Simulation summary

1. Bi2RbCsO5 (P1): GGA-PBEsol static dielectric constant κ 13.8
2. SnNb4C2S (P-6m2), (11-20) surface, 4.9 Å thick layer: HSE N(E) within ~0.2 eV of E_F 0.395 states/eV per atom
3. WZn2MnO6 (R3): MS1 (remark: not the ground state) largest on-site spin moment 4.495 Bohr magnetons
4. Al4Cu2Ti3 (C2/m), (001) surface, 20.3 Å thick layer: r²SCAN surface energy γ 1.77 J/m2
5. PuO (R-3m), Pu_i (q = 0), supercell of 28 atoms, under plutonium-rich conditions: PET-OMat-S (machine-learned potential) (remark: doubtful) energy of formation 4.78 eV
6. Cs2AuSb (Cmcm), As substituting for Sb, 1 in 8: r²SCAN length of lattice vector a 11.64 Å, lattice parameter b 7.961 Å, cell length c 7.258 Å, average distance from the impurity site to the 2 nearest atoms 2.493 Å, change in average atomic volume -1.620 %
7. monoclinic BiBa2SbO6, (010) surface, 6.0 Å thick layer: r²SCAN VBM depth below vacuum 5.36 eV
8. In4NP3 (P3m1), (11-20) surface, 8.0 Å film: HSE EA 4.12 eV
9. Zn3Hf3N (Fd-3m), Co_Zn (12-fold site), 1 out of 12: r²SCAN substitution energy 0.15 eV
10. AgIn5S4Se4 (P-42m), Zr substituting for In (next to 2 S and 2 Se), 1 in 10: MS1 calculated maximum bandgap in the neighbourhood of the Fermi energy 0.658 eV, calculated occupied-unoccupied gap 0.000 eV
11. Ir2Mg4GeSi (P-6m2), (11-20) surface, 8.4 Å thick layer: HSE WF 4.21 eV
12. InTl2YBr6 (R3), Cd_In, 1 out of 4: HSE (remark: doubtful: it includes the strain energy of another functional's geometry) substitution energy 1.06 eV
13. Ga5RuHf (P4/mmm), W_Hf, 1 out of 4: GGA-PBEsol N(E) within ~0.4 eV of E_F 0.382 states/eV per atom
14. AuPtHf2 (P21/m): HSE calculated VBM–CBM gap 0.00 eV
15. Hf4BaS8 (R-3m), O_S (site 2 of 2), 1 out of 16: GGA-PBEsol substitution energy -2.10 eV
16. AlGa3N2As2 (Cm), (010) surface, 8.9 Å thick layer: HSE EA 4.10 eV